Calculated properties

hexagonal PbTaSe2 (P-6m2) was studied in DFT-r2SCAN, where its elastic stiffness constant C11 equals 136 GPa, its elastic stiffness constant C12 equals 41.9 GPa, its elastic stiffness constant C13 equals 20.4 GPa, its elastic stiffness constant C33 equals 152 GPa and its elastic stiffness constant C44 equals 6.2 GPa.